DFT results

Compound	Symmetry	Theory	Interband part of Im ε(ω) at a photon energy of 0.5 eV	Interband part of Im ε(ω) at a photon energy of 0.75 eV	Interband part of Im ε(ω) at a photon energy of 1 eV	Interband part of Im ε(ω) at a photon energy of 1.25 eV	Interband part of Im ε(ω) at a photon energy of 1.5 eV	Interband part of Im ε(ω) at a photon energy of 2 eV
FeNiIr4Ga2	P4/mmm	r²SCAN	9.6	14	16	22	26	27